DFT results

| Compound | System | Method | Remark | Thermodynamically stable charge state with EF at the valence band maximum of amorphous InGa3Zn2O8 [e] | Thermodynamically stable charge state for EF at the a-InGa3Zn2O8 CBM [e] |
|---|---|---|---|---|---|
| W_Ga + H near the interface of amorphous Al2O3 on amorphous InGa3Zn2O8 | 6.3 Å from interface 1 on the amorphous InGa3Zn2O8 side | HISS | one site in one model; shallow levels aren't counted; includes a wider rearrangement of the stack | 4 | 3 |
| Mg_Ga + H near the interface of amorphous HfO2 on amorphous InGa3Zn2O8 | 2.9 Å from interface 1 on the amorphous InGa3Zn2O8 side | HSE06 | one site in one model; shallow levels aren't counted | 2 | 0.00 |